aqueous-phase Si–N bond breaking by HF in silicon nitride modeled by the Si(NH₂)₂F-NHSiH₃ cluster, 1 M etchant, 2 more waters treated explicitly, associative channel by PBE0-D3(BJ)/SMD//B3LYP-D4 (remark: this method missed its lab check; in ωB97M-V/SMD it lies below a neighboring minimum, so is no barrier from that side) => G_rel of the 1st TS (forming Si–F bond, 25 °C, zero at separated reactants) 24.3 kJ/mol, free energy of the H-transfer transition state TS3 relative to the isolated reactants at 25 °C -33.5 kJ/mol